When V6CoPd (Pm-3) is calculated with DFT-LDA, the near-Fermi-level density of states (DOS, window half-width ≈ 0.4 eV) is 1.292 states/eV per atom. We ran hybrid DFT (HSE06) on GaAlNAs (No. 8) and found that its near-Fermi-level density of states (DOS, window half-width ≈ 0.4 eV) is 0.035 states/eV per atom. When neutral Nb on the W site (next to 2 Nb and 6 W) in NbW5Mo2 (No. 12) (supercell of 24 atoms) is calculated with GAM, the near-Fermi-level density of states (DOS, window half-width ≈ 0.4 eV) is 0.413 states/eV per atom. When Ti2VMo5 (No. 139) is calculated with HSEsol, the near-Fermi-level density of states (DOS, window half-width ≈ 0.4 eV) is 0.893 states/eV per atom.